First-principles data

B3LYP-D4/C-PCM with no outer waters run on aqueous species BF2(OH)2⁻, tetrahedral geometry, singlet state finished: B–F bond length = 1.442 Å, bond distance between boron and the hydroxyl oxygen = 1.452 Å